| Compound | Space group | Case | Functional | Remark | Result |
|---|---|---|---|---|---|
| hcp Sr | P6₃/mmc, #194 | r2SCAN structure | r2SCAN + Boltzmann transport with a constant mean free path | this method missed its lab check | ordinary R_H at 295 K (H ∥ a, low-field limit, negative if electron-like) 6.06 ×10⁻¹⁰ m³/C; weak-field ordinary Hall constant at 295 K for a c-axis field (positive if hole-like) 21.3 ×10⁻¹⁰ m³/C; ordinary R_H at 295 K (low-field limit, directional average, negative if electron-like) 11.1 ×10⁻¹⁰ m³/C |
| FeB-type HfSi | - | r2SCAN structure, axes b < c < a | PBEsol + Boltzmann transport with a constant mean free path | the same calculation in r2SCAN missed its lab check | ordinary R_H at 295 K (H ∥ a, low-field limit, negative if electron-like) -7.84 ×10⁻¹⁰ m³/C; ordinary low-field Hall coefficient R_H for B ∥ b at 295 K (negative for electrons) -20.1 ×10⁻¹⁰ m³/C; weak-field ordinary Hall constant at 295 K for a c-axis field (positive if hole-like) -2.74 ×10⁻¹⁰ m³/C; ordinary R_H at 295 K (low-field limit, directional average, negative if electron-like) -10.2 ×10⁻¹⁰ m³/C |
| CuAu-type LiBi | - | r2SCAN structure | r2SCAN + Boltzmann transport with a constant relaxation time | this method missed its lab check on Hall coefficients for a constant mean free path; a component's sign depends on the scattering that is assumed; so anisotropic that a polycrystal's value can lie far from the mean | ordinary R_H at 295 K (H ∥ a, low-field limit, negative if electron-like) 0.688 ×10⁻¹⁰ m³/C; weak-field ordinary Hall constant at 295 K for a c-axis field (positive if hole-like) -0.258 ×10⁻¹⁰ m³/C; ordinary R_H at 295 K (low-field limit, directional average, negative if electron-like) 0.373 ×10⁻¹⁰ m³/C |
| tetragonal Ag4 Lu1 | I4/m, #87 | r2SCAN structure | HSE06 + Boltzmann transport with a constant mean free path | the same calculation in r2SCAN missed its lab check; a component's sign depends on the scattering that is assumed | ordinary R_H at 295 K (H ∥ a, low-field limit, negative if electron-like) 3.10 ×10⁻¹⁰ m³/C; weak-field ordinary Hall constant at 295 K for a c-axis field (positive if hole-like) 0.137 ×10⁻¹⁰ m³/C; ordinary R_H at 295 K (low-field limit, directional average, negative if electron-like) 2.11 ×10⁻¹⁰ m³/C |
| rhombohedral Ir3 Sc1 Si7 | R3̄c, #167 | r2SCAN structure | PBEsol + Boltzmann transport with a constant mean free path | the same calculation in r2SCAN missed its lab check; its Fermi surface is small, so slight doping could change this greatly; the mean Hall coefficient's sign depends on the scattering that is assumed | ordinary R_H at 295 K (H ∥ a, low-field limit, negative if electron-like) -45.2 ×10⁻¹⁰ m³/C; weak-field ordinary Hall constant at 295 K for a c-axis field (positive if hole-like) -150 ×10⁻¹⁰ m³/C; ordinary R_H at 295 K (low-field limit, directional average, negative if electron-like) -80.0 ×10⁻¹⁰ m³/C |
| cubic B1 Sc3 Tl1 | Pm3̄m, #221 | r2SCAN structure | r2SCAN+SOC + Boltzmann transport with a constant mean free path | the same calculation in r2SCAN missed its lab check | ordinary low-field Hall coefficient R_H at 295 K (negative for electrons) 5.49 ×10⁻¹⁰ m³/C |
| LaMg4Cu | P-62m | r2SCAN structure | LAK + Boltzmann transport with a constant mean free path | the same calculation in r2SCAN missed its lab check; so anisotropic that a polycrystal's value can lie far from the mean | ordinary R_H at 295 K (H ∥ a, low-field limit, negative if electron-like) 1.67 ×10⁻¹⁰ m³/C; weak-field ordinary Hall constant at 295 K for a c-axis field (positive if hole-like) 6.88 ×10⁻¹⁰ m³/C; ordinary R_H at 295 K (low-field limit, directional average, negative if electron-like) 3.40 ×10⁻¹⁰ m³/C |
| hexagonal Mg3 Pd1 | P6₃cm, #185 | r2SCAN structure | LAK + Boltzmann transport with a constant relaxation time | the same calculation in r2SCAN missed its lab check on Hall coefficients for a constant mean free path | ordinary R_H at 295 K (H ∥ a, low-field limit, negative if electron-like) 2.29 ×10⁻¹⁰ m³/C; weak-field ordinary Hall constant at 295 K for a c-axis field (positive if hole-like) -0.493 ×10⁻¹⁰ m³/C; ordinary R_H at 295 K (low-field limit, directional average, negative if electron-like) 1.37 ×10⁻¹⁰ m³/C |
| orthorhombic Ge1 Lu1 Ru1 | Pnma, #62 | r2SCAN structure, axes b < a < c | PBEsol + Boltzmann transport with a constant mean free path | the same calculation in r2SCAN missed its lab check; so anisotropic that a polycrystal's value can lie far from the mean | ordinary R_H at 295 K (H ∥ a, low-field limit, negative if electron-like) 3.89 ×10⁻¹⁰ m³/C; ordinary low-field Hall coefficient R_H for B ∥ b at 295 K (negative for electrons) 5.67 ×10⁻¹⁰ m³/C; weak-field ordinary Hall constant at 295 K for a c-axis field (positive if hole-like) 5.09 ×10⁻¹⁰ m³/C; ordinary R_H at 295 K (low-field limit, directional average, negative if electron-like) 4.88 ×10⁻¹⁰ m³/C |
| cubic Hf1 Mo2 | Fd3̄m, #227 | r2SCAN structure | PBEsol + Boltzmann transport with a constant mean free path | the same calculation in r2SCAN missed its lab check | ordinary low-field Hall coefficient R_H at 295 K (negative for electrons) 0.145 ×10⁻¹⁰ m³/C |
| orthorhombic Cu5 K2 Te5 | Cmcm, #63 | r2SCAN structure, axes a < b < c | r2SCAN + Boltzmann transport with a constant relaxation time | this method missed its lab check on Hall coefficients for a constant mean free path; without dispersion, so weakly bound layers or chains may lie too far apart; a component's sign depends on the scattering that is assumed; may not be converged; so anisotropic that a polycrystal's value can lie far from the mean; numerically unsure, as it hardly conducts in one direction | ordinary R_H at 295 K (H ∥ a, low-field limit, negative if electron-like) -130 ×10⁻¹⁰ m³/C; ordinary low-field Hall coefficient R_H for B ∥ b at 295 K (negative for electrons) 19.3 ×10⁻¹⁰ m³/C; weak-field ordinary Hall constant at 295 K for a c-axis field (positive if hole-like) -4.90 ×10⁻¹⁰ m³/C; ordinary R_H at 295 K (low-field limit, directional average, negative if electron-like) -38.4 ×10⁻¹⁰ m³/C |
| orthorhombic Ca2 Sn6 Zn3 | Cmcm, #63 | r2SCAN structure, axes c < a < b | r2SCAN+SOC + Boltzmann transport with a constant relaxation time | the same calculation in r2SCAN missed its lab check on Hall coefficients for a constant mean free path; the mean Hall coefficient's sign depends on the scattering that is assumed | ordinary R_H at 295 K (H ∥ a, low-field limit, negative if electron-like) 11.2 ×10⁻¹⁰ m³/C; ordinary low-field Hall coefficient R_H for B ∥ b at 295 K (negative for electrons) -6.73 ×10⁻¹⁰ m³/C; weak-field ordinary Hall constant at 295 K for a c-axis field (positive if hole-like) 3.19 ×10⁻¹⁰ m³/C; ordinary R_H at 295 K (low-field limit, directional average, negative if electron-like) 2.55 ×10⁻¹⁰ m³/C |
| filled skutterudite Co₄SnSb₁₂ | - | r2SCAN structure | r2SCAN+SOC + Boltzmann transport with a constant relaxation time | the same calculation in r2SCAN missed its lab check on Hall coefficients for a constant mean free path | ordinary low-field Hall coefficient R_H at 295 K (negative for electrons) -3.21 ×10⁻¹⁰ m³/C |
| hexagonal Au2 Ga2 In1 | P6₃/mmc, #194 | r2SCAN structure | r2SCAN+SOC + Boltzmann transport with a constant mean free path | the same calculation in r2SCAN missed its lab check | ordinary R_H at 295 K (H ∥ a, low-field limit, negative if electron-like) 0.403 ×10⁻¹⁰ m³/C; weak-field ordinary Hall constant at 295 K for a c-axis field (positive if hole-like) 0.442 ×10⁻¹⁰ m³/C; ordinary R_H at 295 K (low-field limit, directional average, negative if electron-like) 0.416 ×10⁻¹⁰ m³/C |
| tetragonal Nb5 Si3 | I4/mcm, #140 | r2SCAN structure | PBEsol + Boltzmann transport with a constant relaxation time | the same calculation in r2SCAN missed its lab check on Hall coefficients for a constant mean free path | ordinary R_H at 295 K (H ∥ a, low-field limit, negative if electron-like) -5.01 ×10⁻¹⁰ m³/C; weak-field ordinary Hall constant at 295 K for a c-axis field (positive if hole-like) -8.26 ×10⁻¹⁰ m³/C; ordinary R_H at 295 K (low-field limit, directional average, negative if electron-like) -6.09 ×10⁻¹⁰ m³/C |
| orthorhombic In2 La1 Rh1 | Cmcm, #63 | r2SCAN structure, axes a < c < b | PBEsol + Boltzmann transport with a constant relaxation time | the same calculation in r2SCAN missed its lab check on Hall coefficients for a constant mean free path | ordinary R_H at 295 K (H ∥ a, low-field limit, negative if electron-like) -0.593 ×10⁻¹⁰ m³/C; ordinary low-field Hall coefficient R_H for B ∥ b at 295 K (negative for electrons) 6.92 ×10⁻¹⁰ m³/C; weak-field ordinary Hall constant at 295 K for a c-axis field (positive if hole-like) 2.40 ×10⁻¹⁰ m³/C; ordinary R_H at 295 K (low-field limit, directional average, negative if electron-like) 2.91 ×10⁻¹⁰ m³/C |
| hexagonal Au1 Mg3 | P6₃/mmc, #194 | r2SCAN structure | HSE06 + Boltzmann transport with a constant mean free path | the same calculation in r2SCAN missed its lab check | ordinary R_H at 295 K (H ∥ a, low-field limit, negative if electron-like) 3.07 ×10⁻¹⁰ m³/C; weak-field ordinary Hall constant at 295 K for a c-axis field (positive if hole-like) 1.34 ×10⁻¹⁰ m³/C; ordinary R_H at 295 K (low-field limit, directional average, negative if electron-like) 2.49 ×10⁻¹⁰ m³/C |
| monoclinic Pd1 Se6 Ta2 | C2/m, #12 | r2SCAN structure, axes b < c < a | r2SCAN+SOC + Boltzmann transport with a constant relaxation time | the same calculation in r2SCAN missed its lab check on Hall coefficients for a constant mean free path; without dispersion, so weakly bound layers or chains may lie too far apart; the mean Hall coefficient's sign depends on the scattering that is assumed; so anisotropic that a polycrystal's value can lie far from the mean; numerically unsure, as it hardly conducts in one direction | ordinary R_H at 295 K (low-field limit, directional average, negative if electron-like) 29.3 ×10⁻¹⁰ m³/C |
| NbBe12 | I4/mmm | r2SCAN structure | HSE06 + Boltzmann transport with a constant relaxation time | the same calculation in r2SCAN missed its lab check on Hall coefficients for a constant mean free path | ordinary R_H at 295 K (H ∥ a, low-field limit, negative if electron-like) 4.78 ×10⁻¹⁰ m³/C; weak-field ordinary Hall constant at 295 K for a c-axis field (positive if hole-like) 9.12 ×10⁻¹⁰ m³/C; ordinary R_H at 295 K (low-field limit, directional average, negative if electron-like) 6.22 ×10⁻¹⁰ m³/C |
| Ba3Ir4Ge16 | I4/mmm | r2SCAN structure | HSE06 + Boltzmann transport with a constant relaxation time | the same calculation in r2SCAN missed its lab check on Hall coefficients for a constant mean free path; a component's sign depends on the scattering that is assumed | ordinary R_H at 295 K (H ∥ a, low-field limit, negative if electron-like) 3.12 ×10⁻¹⁰ m³/C; weak-field ordinary Hall constant at 295 K for a c-axis field (positive if hole-like) 0.466 ×10⁻¹⁰ m³/C; ordinary R_H at 295 K (low-field limit, directional average, negative if electron-like) 2.24 ×10⁻¹⁰ m³/C |
| orthorhombic S2 Ta3 | Aem2, #39 | r2SCAN structure, axes c < a < b | r2SCAN+SOC + Boltzmann transport with a constant mean free path | the same calculation in r2SCAN missed its lab check; its Fermi surface is small, so slight doping could change this greatly; so anisotropic that a polycrystal's value can lie far from the mean | ordinary R_H at 295 K (H ∥ a, low-field limit, negative if electron-like) 199 ×10⁻¹⁰ m³/C; ordinary low-field Hall coefficient R_H for B ∥ b at 295 K (negative for electrons) 62.1 ×10⁻¹⁰ m³/C; weak-field ordinary Hall constant at 295 K for a c-axis field (positive if hole-like) -153 ×10⁻¹⁰ m³/C; ordinary R_H at 295 K (low-field limit, directional average, negative if electron-like) 35.8 ×10⁻¹⁰ m³/C |
| cubic Mg1 Sr1 | Pm3̄m, #221 | r2SCAN structure | HSE06 + Boltzmann transport with a constant mean free path | the same calculation in r2SCAN missed its lab check | ordinary low-field Hall coefficient R_H at 295 K (negative for electrons) 1.05 ×10⁻¹⁰ m³/C |
| cubic P3 Rh1 | Im3̄, #204 | r2SCAN structure | LAK + Boltzmann transport with a constant relaxation time | the same calculation in r2SCAN missed its lab check on Hall coefficients for a constant mean free path; its Fermi surface is small, so slight doping could change this greatly; the mean Hall coefficient's sign depends on the scattering that is assumed | ordinary low-field Hall coefficient R_H at 295 K (negative for electrons) 814 ×10⁻¹⁰ m³/C |
| hexagonal Lu1 P1 Pt1 | P6̄m2, #187 | r2SCAN structure | r2SCAN + Boltzmann transport with a constant relaxation time | this method missed its lab check on Hall coefficients for a constant mean free path; the lattice has imaginary phonons at 295 K in one or more functionals; a component's sign depends on the scattering that is assumed | ordinary R_H at 295 K (H ∥ a, low-field limit, negative if electron-like) 0.265 ×10⁻¹⁰ m³/C; weak-field ordinary Hall constant at 295 K for a c-axis field (positive if hole-like) 12.8 ×10⁻¹⁰ m³/C; ordinary R_H at 295 K (low-field limit, directional average, negative if electron-like) 4.45 ×10⁻¹⁰ m³/C |
| orthorhombic Ga2 La1 Ni1 | Cmmm, #65 | r2SCAN structure, axes a < c < b | HSE06 + Boltzmann transport with a constant mean free path | the same calculation in r2SCAN missed its lab check; so anisotropic that a polycrystal's value can lie far from the mean | ordinary R_H at 295 K (H ∥ a, low-field limit, negative if electron-like) 1.46 ×10⁻¹⁰ m³/C; ordinary low-field Hall coefficient R_H for B ∥ b at 295 K (negative for electrons) -0.086 ×10⁻¹⁰ m³/C; weak-field ordinary Hall constant at 295 K for a c-axis field (positive if hole-like) 1.29 ×10⁻¹⁰ m³/C; ordinary R_H at 295 K (low-field limit, directional average, negative if electron-like) 0.888 ×10⁻¹⁰ m³/C |
| Os4Al13 | C2/m | r2SCAN structure, axes b < c < a | PBEsol + Boltzmann transport with a constant mean free path | the same calculation in r2SCAN missed its lab check; so anisotropic that a polycrystal's value can lie far from the mean | ordinary R_H at 295 K (low-field limit, directional average, negative if electron-like) 8.28 ×10⁻¹⁰ m³/C |
| SnTa3S6 | P63/mcm | r2SCAN structure | HSE06 + Boltzmann transport with a constant relaxation time | the same calculation in r2SCAN missed its lab check on Hall coefficients for a constant mean free path; so anisotropic that a polycrystal's value can lie far from the mean | ordinary R_H at 295 K (H ∥ a, low-field limit, negative if electron-like) 6.63 ×10⁻¹⁰ m³/C; weak-field ordinary Hall constant at 295 K for a c-axis field (positive if hole-like) 14.3 ×10⁻¹⁰ m³/C; ordinary R_H at 295 K (low-field limit, directional average, negative if electron-like) 9.19 ×10⁻¹⁰ m³/C |
| cubic Laves phase ScIr₂ | - | r2SCAN structure | LAK + Boltzmann transport with a constant mean free path | the same calculation in r2SCAN missed its lab check; the lattice has imaginary phonons at 295 K in one or more functionals; the mean Hall coefficient's sign depends on the scattering that is assumed | ordinary low-field Hall coefficient R_H at 295 K (negative for electrons) 5.05 ×10⁻¹⁰ m³/C |
| orthorhombic Ca1 In1 Pt1 | Pnma, #62 | r2SCAN structure, axes b < a < c | HSE06 + Boltzmann transport with a constant relaxation time | the same calculation in r2SCAN missed its lab check on Hall coefficients for a constant mean free path; so anisotropic that a polycrystal's value can lie far from the mean | ordinary R_H at 295 K (H ∥ a, low-field limit, negative if electron-like) 5.05 ×10⁻¹⁰ m³/C; ordinary low-field Hall coefficient R_H for B ∥ b at 295 K (negative for electrons) 0.445 ×10⁻¹⁰ m³/C; weak-field ordinary Hall constant at 295 K for a c-axis field (positive if hole-like) 2.10 ×10⁻¹⁰ m³/C; ordinary R_H at 295 K (low-field limit, directional average, negative if electron-like) 2.53 ×10⁻¹⁰ m³/C |
| hexagonal La10 O3 Si8 | P6/mmm, #191 | r2SCAN structure | r2SCAN+SOC + Boltzmann transport with a constant relaxation time | the same calculation in r2SCAN missed its lab check on Hall coefficients for a constant mean free path | ordinary R_H at 295 K (H ∥ a, low-field limit, negative if electron-like) 0.204 ×10⁻¹⁰ m³/C; weak-field ordinary Hall constant at 295 K for a c-axis field (positive if hole-like) -6.47 ×10⁻¹⁰ m³/C; ordinary R_H at 295 K (low-field limit, directional average, negative if electron-like) -2.02 ×10⁻¹⁰ m³/C |
| hexagonal Lu6 Mo1 Sb2 | P6̄2m, #189 | r2SCAN structure | PBEsol + Boltzmann transport with a constant mean free path | the same calculation in r2SCAN missed its lab check; without dispersion, so weakly bound layers or chains may lie too far apart; a component's sign depends on the scattering that is assumed; so anisotropic that a polycrystal's value can lie far from the mean | ordinary R_H at 295 K (H ∥ a, low-field limit, negative if electron-like) -32.3 ×10⁻¹⁰ m³/C; weak-field ordinary Hall constant at 295 K for a c-axis field (positive if hole-like) 32.3 ×10⁻¹⁰ m³/C; ordinary R_H at 295 K (low-field limit, directional average, negative if electron-like) -10.8 ×10⁻¹⁰ m³/C |
| T2-phase Ta₅GeB₂ | - | r2SCAN structure | r2SCAN + Boltzmann transport with a constant relaxation time | this method missed its lab check on Hall coefficients for a constant mean free path | ordinary R_H at 295 K (H ∥ a, low-field limit, negative if electron-like) 4.88 ×10⁻¹⁰ m³/C; weak-field ordinary Hall constant at 295 K for a c-axis field (positive if hole-like) 5.39 ×10⁻¹⁰ m³/C; ordinary R_H at 295 K (low-field limit, directional average, negative if electron-like) 5.05 ×10⁻¹⁰ m³/C |